reaction SiH3Cl* → SiH3* + Cl* on Si-terminated MnP-type RhSi(011) (axes b < a < c) precovered with 4.4 PF3 per nm², 1.58 nm² surface supercell by rev-vdW-DF2 -> length of the breaking Si-Cl bond in the transition state 2.46 Å, ν_imag of the transition state (magnitude, slab frozen) 168 1/cm, net Bader charge of the adsorbate at the transition state -0.17 e, ΔZPE‡ (forward) -0.01 eV
SiCl3OH(ads) → SiCl2OH(ads) + Cl(ads) on Si-terminated Mo5Si3(110) by rev-vdW-DF2 -> length of the breaking Si-Cl bond in the transition state 2.19 Å, ν_imag of the transition state (magnitude, slab frozen) 83 1/cm, net Bader charge of the adsorbate at the transition state -0.24 e, ΔZPE‡ (forward) -0.01 eV